DFT results

At the r²SCAN level, beta-KBiP2Se6 shows a G of 8 GPa and a tensile modulus of 21 GPa.
According to perturbation theory (r2SCAN), Cu2AuVSe4 (space group #144) (temperature: 600, bands: hse06, carriers: holes, doping: 19) has an ion-clamped dielectric constant passed to AMSET of 8.2.
At the Boltzmann equation in r2SCAN level, hexagonal delafossite CuScO2 (temperature: 300) shows a r2SCAN BTE lattice thermal conductivity at 300 K, averaged over x, y and z of 24.18 W/(m·K), a lowest directional κL at 300 K (r2SCAN, phonon BTE) of 20.40 W/(m·K), an anisotropy factor κ_lat(max)/κ_lat(min) at T = 300 K from the BTE with the r2SCAN meta-GGA of 1.55, a r2SCAN BTE mode-averaged phonon linewidth normalized by frequency at 300 K of 1.51 % and an off-diagonal share of the lattice thermal conductivity at 300 K from r2SCAN Boltzmann transport of 0.86 %.
According to r²SCAN, ZnGa4As4S (space group #44) has an E_f of -0.53 eV per atom.
At the G0W0 with spin-orbit coupling level, Li4In3AlGe4 (space group #215) shows a calculated band-gap energy of 0.62 eV.
At the r²SCAN level, V5MoN6 (space group P-62m) shows an E_f of -1.23 eV per atom.
At the HSE level, YTiRuO6 (space group #13) shows a maximum atomic magnetic moment μ_max of 1.57 Bohr magnetons, a volume magnetization μ0M of 0.00 T and a ferromagnetic stabilization energy relative to the lowest competing magnetic order of -20 meV per magnetic atom.
According to r2SCAN, from the optical spectrum, Rb3C6F2 (space group #164) has a free-carrier plasma frequency ωp of 3.47 eV.
According to r2SCAN+rVV10, Ba16GeO17 (space group #11) has a volume per atom of 20.9 A^3/atom.
At the HSE level, OsGaP (space group #41) (remark: without spin-orbit coupling) shows a calculated band-gap energy of 0.06 eV.
At the r²SCAN level, Mg3B4O (space group #164) shows a volume per atom of 9.5 A^3/atom.
At the HSE level, Ca4SnTe5 (space group #12) shows a calculated smallest direct gap of 2.59 eV and a calculated Eg^SOC of 2.16 eV.
At the the Boltzmann equation for a metal (on r2SCAN's electron-phonon coupling, with PBEsol's spin-orbit correction) level, Sc4AsTe3 (space group #65) shows an electron MFP at 300 K (r²SCAN, incl. SOC correction if any) of 5.4 nm, a phonon-limited electrical resistivity at 300 K (r2SCAN, including any spin-orbit correction) of 46.13 uOhm cm, a 300 K resistivity of 8-nm-wide square nanowires from r2SCAN, corrected for spin-orbit interaction where applicable of 58.8 uOhm cm, a τ_Drude (300 K, r2SCAN, SOC-corrected where applicable) of 12.2 fs, a maximum-to-minimum directional resistivity ratio of 1.66 and an intrinsic (phonon-limited) resistivity along the easy transport direction at 300 K of 38.18 uOhm cm.
According to r2SCAN+rVV10, zinc-blende BeS (space group #216) has a G of 70 GPa and a tensile modulus of 170 GPa.
At the r²SCAN level, a (1 0 0)-oriented surface of KTlRe2O8 (space group #1) (alternate slab termination) shows a specific surface energy of 0.16 J/m^2.
At the r2SCAN+rVV10 level, a (10-11)-oriented surface of Ba3Sr3Ag4Te14 (space group #176) shows a specific surface energy of 0.50 J/m^2.
According to r²SCAN, a (0 1 0)-oriented surface of CuB3SeS3 (space group #12) has a specific surface energy of 0.68 J/m^2.
At the r²SCAN level, Sc2ZnB6 (space group #191) shows a volume per atom of 9.7 A^3/atom.
According to r²SCAN, La2AuGe3 (space group #187) has an E_f of -0.87 eV per atom.
At the r2SCAN+U level, SrWO4 (space group #14) shows an E_f of -2.77 eV per atom. Experimentally, SrWO4 (I41/a) has a formation enthalpy of -398.3 kcal/mol, or -2.879 eV/atom (298 K).
At the r2SCAN+rVV10 level, the (201) surface of BaPt3Zn2 (space group Cmmm) shows a work function of 3.71 eV.
According to r²SCAN, Ba2Hg(BO3)2 (space group C2/c) has a G of 9 GPa and a tensile modulus of 24 GPa.
At the r2SCAN+rVV10 level, MgBe3Se4 (space group #31) shows an E_f of -1.03 eV per atom.
At the r2SCAN+rVV10 level, Cs2NiTe2 (space group #58) shows a net magnetic moment μ of 0.00 μ_B/atom.
At the r2SCAN, with independent particles level, TaWB2 (space group Amm2) (gap: HSE06, wavelength: 193, period: 100, width: 30, height: 150) shows a film refractive index at 193 nm of 2.20 and an Im(ñ) of the film at 193 nm of 2.33.
According to r2SCAN+U, a (0 1 0)-oriented surface of MnGeO4 (space group #65) has a specific surface energy of 1.03 J/m^2.
According to r²SCAN, Bi5Sn2O12 (space group #12) has a crystallographic density Dx of 8.58 g/cm^3, a formation energy ΔEcp relative to the most competing phases of 74 meV per atom, an atomization energy per atom of 4.12 eV per atom and an electronic density of states at the Fermi level N(EF) of 0.10 per eV per atom.
At the r2SCAN+U+rVV10 level, VO2F (space group C2/m) shows a volume per atom of 12.3 A^3/atom.
At the HSE level, SrCd3O4 (space group R-3c) shows a calculated smallest direct gap of 1.14 eV and a crystallographic density Dx of 7.23 g/cm^3.
At the r²SCAN level, the (10-1) surface of CaO2 (space group C2/c) shows a specific surface energy of 0.58 J/m^2.
At the r²SCAN level, BiNbMo4O16 (space group #28) shows an E_f of -2.07 eV per atom.
According to PBE0, GeSb2O5 (space group #36) has a calculated smallest direct gap of 4.36 eV, a crystallographic density Dx of 5.58 g/cm^3 and a formation energy ΔEcp relative to the most competing phases of 64 meV per atom.